{"formula": "CaHfV2O8", "sg": "I-4m2", "case": "neutral O vacancy (site 1 of 2), 36-atom cell", "xc": "r2SCAN", "largest displacement of a host atom [Å]": 0.284}